Cu3FeS4 [I-42m, No. 121] was studied in hybrid DFT (HSE06) (remark: doubtful: it includes the strain energy of another functional's geometry), where its ΔHf equals -0.3 eV atom⁻¹.

Within vdW-DF-C09, Cd5Se3Te2 [C2/m, No. 12] (at a pressure of 1.5 GPa) is found to have a density of states N(E) averaged over approximately EF ± 0.2 eV of 0.265 states/eV per atom.